r2SCAN meta-GGA predicts that SmNiGa (space group #62) has a shear modulus of 23 GPa and a Young's modulus (Y) of 63 GPa.